Simulation summary

compound; symmetry; theory; share of the lattice thermal conductivity that is tunnelling between modes in r2SCAN with dispersion forces at 300 K [%]; ratio of the best direction's lattice thermal conductivity to the worst's at 300 K by the Boltzmann equation in r2SCAN; lattice thermal conductivity in its worst direction at 300 K by the Boltzmann equation in r2SCAN [W/(m K)]; mean width of the phonons, as a share of their frequency, in r2SCAN with dispersion forces at 300 K [%]; mean lattice thermal conductivity at 300 K by the Boltzmann equation in r2SCAN [W/(m K)]
Cs3AsTe3; P21/c, no. 14; Boltzmann equation in r2SCAN+rVV10; 48; 1.22; 0.22; 5.8; 0.24